Simulation summary

Formula	Symmetry	Case	Theory	Remark	Isotropic ¹³C hyperfine coupling a [MHz]	Axial ¹³C hyperfine coupling b (A∥ = a + 2b) [MHz]
C	Fd-3m	Ag on C's site, charge -1, spin 1, about C3v symmetry, nucleus: C with 4 C at 1.51 to 1.55 Å, 3.98 Å from the atom with the most spin, mean of 3 alike	r2SCAN on HSE06 geometries	in a test radical the isotropic part was over 25% off the all-electron value	13.5	1.48